First-principles data

C₄N₅Se₃ (#2)
functional: rVV10
V/N: 14.6 Å3/atom